At the rev-vdW-DF2 level, a SiI$_{2}$ adsorbate on Si-terminated Mo$_{3}$Si(110) bearing 4.4 Cl atoms nm⁻² (simulation cell of 1.35 nm² in the surface plane) (remark: this method missed its lab check on clean surfaces; an adsorbed state may be short-lived) shows a change in adsorbate binding energy from the clean surface (positive = weakened, negative = strengthened) of 0.06 eV.
According to rev-vdW-DF2, an adlayer of N(CH3)2 on Al/Cu-terminated θ-CuAl2(101) (1.41 nm² cell) (remark: not checked against measurements; the surface itself rearranges) has a ΔE$_{f}$ per adsorbate at θ = 5.0 nm⁻² (ref. CH$_{4}$(g), NH$_{3}$(g), H$_{2}$(g)) of 1.22 eV and a ΔE$_{f}$ per adsorbate at θ = 5.7 nm⁻² (ref. CH$_{4}$(g), NH$_{3}$(g), H$_{2}$(g)) of 1.47 eV.
According to r²SCAN+rVV10, tetragonal (P42/nmc) HfO$_{2}$ doped with Sr on 3.12% of the cation sites, with compensating vacancies on 1.56% and uncompensated vacancies on 1.56% of the O sites (zero external stress, random alloy modelled by one Hf$_{31}$SrO$_{62}$ SQS) (remark: not checked against measurements; the tetragonal cell is distorted, and is tetragonal only on average) has a shortest lattice parameter of the pseudocubic cell of 5.079 Å, an intermediate axis length of the pseudocubic unit cell of 5.080 Å and a maximum pseudocubic lattice parameter of 5.145 Å.
At the rev-vdW-DF2 level, atomic P on the ferromagnetic Ni(100) surface (1.8 P atoms/nm², most stable site) (remark: this method missed its lab check on pure metals) shows a phosphorus adsorption energy ΔE$_{ads}$ referenced to PH$_{3}$(g) − 3/2 H$_{2}$(g) (negative values are exothermic) of -2.48 eV.